Within DD-PBE0 on HSE06 geometries, the N(i)-Al(Ga) complex in wurtzite gallium nitride in P63mc (charge 0, spin 1/2, about C1 symmetry, nucleus: Ga with 4 N at 1.89 to 1.94 Å, 2.78 Å from the atom with the most spin) (remark: the isotropic part lacks core polarization) is found to have an A_iso(⁶⁹Ga) of 90.1 MHz and a ⁶⁹Ga anisotropic hyperfine parameter b (A∥ = a + 2b) of 12.9 MHz.

Within DD-PBE0 on HSE06 geometries, Va(Ga) in β-gallium(III) oxide (charge +1, spin 1, on the Ga site with 4 O at a mean 1.84 Å, about C1 symmetry, nucleus: Ga with 5 O at 1.88 to 2.05 Å, part of the defect, 3.5 Å from the atom with the most spin) (remark: a lower, rearranged state exists; the state is in doubt; the isotropic part lacks core polarization) is found to have an A_iso(⁶⁹Ga) of -2.85 MHz and a ⁶⁹Ga anisotropic hyperfine parameter b (A∥ = a + 2b) of 0.40 MHz.